Crystal & Case & Method & Remark & Isotropic C-13 hyperfine coupling of the atom with the most spin (charge state 0) [MHz] \\
\hline
interstitial H near the SiO2/4H-SiC interfaces on both polar faces & 0.6 Å into the amorphous SiO2 from interface 1, the Si face, (0001), of 4H-SiC against SiO2, bonded to 1 Si at charge +1, bonded to 1 Si at charge -1 & HSE06 & one site in one model; this method missed its lab check & 85.3 \\